Computed values

formula & symmetry & theory & remark & net moment [μB/atom] \\
\hline
LiGaSe2 & I-42d & HSE06+D3 & - & 0.00 \\
Mg$_{2}$PtSi & P6$_{3}$/mmc & r²SCAN+rVV10 & - & 0.00 \\
PbP$_{2}$O$_{7}$ & P2$_{1}$ & r²SCAN+rVV10 & - & 0.00 \\
Ca2YF7 & C2 & r²SCAN+rVV10 & - & 0.00 \\
Ba$_{2}$BiScO$_{5}$ & Ima2 & r2SCAN meta-GGA & - & 0.00 \\
BaLaGa & Pmmn & r²SCAN+rVV10 & - & 0.08 \\
KPaO3 & Pm-3m & r2SCAN meta-GGA & - & 0.00 \\
LiBC & P63/mmc & r2SCAN meta-GGA & - & 0.00 \\
RbC$_{2}$ & P6$_{3}$/mmc & r²SCAN+rVV10 & - & 0.00 \\
KRhS$_{2}$ & R$\bar{3}$m & r²SCAN+rVV10 & - & 0.00 \\
YCu$_{4}$Al & Cmmm & r2SCAN meta-GGA & - & 0.00 \\
CaAgSb & P4/nmm & r²SCAN+rVV10 & - & 0.00 \\
PdPt3Ga2Al2 & P21 & r2SCAN meta-GGA & - & 0.00 \\
Er$_{2}$FeSi$_{2}$ & C2/m & r2SCAN meta-GGA & 4f moments left out & 0.00 \\
Ba$_{2}$ZnAsN & P4/mmm & r²SCAN+rVV10 & - & 0.00 \\
ScSb2O4Cl & P4/mmm & r2SCAN meta-GGA & - & 0.00 \\
Nb$_{2}$CH$_{2}$ & P$\bar{3}$m1 & r2SCAN meta-GGA & - & 0.00 \\
NaNbO$_{2}$ & P6$_{3}$/mmc & r²SCAN+rVV10 & - & 0.00 \\
RaAuBi & P6$_{3}$/mmc & r²SCAN+rVV10 & - & 0.00 \\
K$_{2}$BaTe$_{2}$ & Pnma & r²SCAN+rVV10 & - & 0.00 \\
CuGa2PS6 & Cc & DFT-LDA & - & 0.00 \\
anosovite-type tritantalum pentanitride & - & r²SCAN+rVV10 & - & 0.00 \\
WOs$_{2}$ & C2/m & r2SCAN meta-GGA & - & 0.00 \\
Tb$_{3}$Ni$_{4}$Cd$_{2}$ & Immm & r2SCAN meta-GGA & 4f moments left out & 0.00 \\
Ca3In2O6 & C2/m & r2SCAN meta-GGA & - & 0.00 \\
ordered TlI$_{0.5}$Cl$_{0.5}$ & P4/mmm & r²SCAN+rVV10 & - & 0.00 \\
ZnBe2S3 & Imm2 & r2SCAN meta-GGA & - & 0.00 \\
ThNiSn & F-43m & r2SCAN meta-GGA & - & 0.00 \\
La$_{3}$InCl$_{3}$ & Pm$\bar{3}$m & r²SCAN+rVV10 & - & 0.00 \\
AlVO$_{4}$ (aluminium orthovanadate) & P$\bar{1}$ & r2SCAN meta-GGA & - & 0.00 \\
Ba$_{2}$Ir & I4/mcm & GGA-PBE & - & 0.00 \\
Re2B & I4/mcm & GGA-PBE & - & 0.00 \\